α-cristobalite SiO₂(101) at a hydroxyl coverage of 4.9 nm⁻² (one OH per silanol Si), reaction O-H* + Ti(NEtMe)4 → O-Ti(NEtMe)3* + HNEtMe (first ligand exchange), 1.63 nm² cell
functional: r²SCAN+rVV10
equilibrium length of the product's newly created Ti-O bond: 1.87 Å

a-Ta₂O₅ with 4.7 OH/nm², reaction O-Ti(OiPr)3* + H2O → O-Ti(OH)(OiPr)2* + iPrOH (co-reactant's ligand exchange; following O-H* + Ti(OiPr)4 → O-Ti(OiPr)3* + iPrOH; the grafted Ti is bonded to two O and one OH of the surface), 1.27 nm² cell
functional: r²SCAN+rVV10
remark: one patch of a glass that a learned potential made
formed Ti-O bond length in the final state (FS): 1.86 Å
formed H-O bond length in the final state (FS): 0.98 Å